{"compound": "NbN", "space_group": "Fm-3m", "system": "along: 1 1 1", "method": "r²SCAN", "ideal tensile strength (ITS) [GPa]": 101.6, "critical strain at the ideal tensile strength [%]": 52}